Crystal	Symmetry	Method	Result
Ba$_5$P$_2$OSe	Cmc2$_1$	r2SCAN+rVV10	electron effective mass along c 0.27 m₀; electron effective mass along a 0.28 m₀; m$_e$*[010] 1.5 m₀
K3VSi2O7	Cmcm	r2SCAN+U	electron effective mass along a 1.2 m₀
Cu$_2$NaRb$_3$Cl$_8$	C2/m	r2SCAN+rVV10	m$_e$*[010] 3.6 m₀; electron effective mass along a 10 m₀
Mn4Ta2O9	Cc	r2SCAN+U	m$_e$* at 22° from the (100) plane normal 4.5 m₀; m$_e$*[010] 4.7 m₀; electron effective mass at 14° from [10−1] 5.9 m₀
Ba11W4O23	P1	DFT-r2SCAN	electron effective mass along a direction 5° from [100] 2.1 m₀; conduction-band effective mass 24° off the ac-plane normal 5.0 m₀; electron mass 5° off the ab-plane normal 8.3 m₀
C10H10ClNO	P21	r2SCAN+rVV10	m$_e$* at 3° from the (100) plane normal 2.6 m₀; electron mass 3° off the c-axis 7.7 m₀; m$_e$*[010] 36 m₀
VZr$_2$NaF$_{11}$	C2/m	r2SCAN+U	electron effective mass along c 2.1 m₀
Yb2(C2O4)(HPO3)2·4H2O	P-1	DFT-r2SCAN	electron effective mass at 9° from [101] 23 m₀
Hg$_2$CuNaF$_8$	Cmmm	DFT-r2SCAN	m$_e$*[010] 2.5 m₀; electron effective mass along a 3.0 m₀
CaMgSi2O6	C2/c	DFT-r2SCAN	electron mass 7° off the ab-plane normal 0.46 m₀; m$_e$*[010] 0.49 m₀; electron effective mass along a direction 7° from [100] 0.52 m₀
AgK$_2$P	Cmcm	r2SCAN+rVV10	electron effective mass along c 0.19 m₀; electron effective mass along a 0.72 m₀; m$_e$*[010] 0.96 m₀
Ba$_5$P$_2$O$_2$	Ima2	r2SCAN+rVV10	electron effective mass along a 0.30 m₀; electron effective mass along c 0.51 m₀; m$_e$*[010] 0.59 m₀
EuLu2O4	Pnma	DFT-r2SCAN	m$_e$*[010] 0.42 m₀; electron effective mass along c 0.86 m₀; electron effective mass along a 2.3 m₀
Au$_2$F$_5$	P-1	DFT-r2SCAN	conduction-band effective mass 2° off the ac-plane normal 1.5 m₀; electron effective mass along a direction 4° from [100] 3.9 m₀; electron mass 3° off the ab-plane normal 26 m₀
Cs2KAt3	P-3m1	r2SCAN+rVV10	electron effective mass in the ab plane 0.30 m₀; electron effective mass along c 0.29 m₀
CdCuCsS$_2$	Cmme	r2SCAN+rVV10	m$_e$*[010] 0.33 m₀; electron effective mass along a 0.41 m₀; electron effective mass along c 0.64 m₀
La2CrO5	Pnma	r2SCAN+U	m$_e$*[010] 9.7 m₀; electron effective mass along c 15 m₀
ordered Mg$_{0.5}$Zn$_{0.5}$F$_2$	C2/m	r2SCAN+rVV10	m$_e$*[010] 0.51 m₀; electron mass 3° off the c-axis 0.52 m₀; m$_e$* at 3° from the (100) plane normal 0.63 m₀
LaAuTeS	Pbcm	r2SCAN+rVV10	m$_e$*[010] 0.38 m₀; electron effective mass along c 0.47 m₀; electron effective mass along a 2.5 m₀
ErPm$_3$Na$_4$S$_8$	R-3m	DFT-r2SCAN	electron effective mass in the ab plane 0.58 m₀; electron effective mass along c 0.86 m₀
Rb$_2$Ge$_3$P$_3$	C2/m	r2SCAN+rVV10	m$_e$*[010] 0.50 m₀; m$_e$* at 14° from the (100) plane normal 1.1 m₀; electron mass 14° off the c-axis 2.4 m₀
Rb2CaSnO4	I-4	DFT-r2SCAN	electron effective mass in the ab plane 0.46 m₀; electron effective mass along c 0.45 m₀
AuLu$_3$O$_6$	P-1	DFT-r2SCAN	conduction-band effective mass 9° off the ac-plane normal 0.98 m₀; electron effective mass at 12° from [101] 2.9 m₀; electron effective mass at 29° from [10−1] 5.8 m₀
Ca$_2$Cs$_3$Br$_7$	I4/mmm	r2SCAN+rVV10	electron effective mass in the ab plane 0.39 m₀; electron effective mass along c 0.45 m₀